Calculated properties

PtAg2Hg2Cu3 (Pmmm) by DFT-LDA (remark: doubtful: it includes the strain energy of another functional's geometry) → energy of mixing from PtHg4Cu3 and PtAg4Cu3 in the Pmmm structure -26.80 meV/atom
PtAg3HgCu3 (Pmmm) by hybrid DFT (HSE06) (remark: doubtful: it includes the strain energy of another functional's geometry) → energy of mixing from PtHg4Cu3 and PtAg4Cu3 in the Pmmm structure -9.082 meV/atom